Computed values

DFT (r2SCAN) gives La2CH2 (I-4m2) (at 2 gigapascals) a unit cell dimension a of 4.158 Å, a c-axis lattice parameter of 14.27 Å, a D_calc of 3.928 g cm⁻³, a mean nearest-neighbor separation of 2.371 Å, a smallest first-neighbour distance of hydrogen of 2.343 Å and a longest H–neighbour distance in the first coordination sphere of 2.413 Å.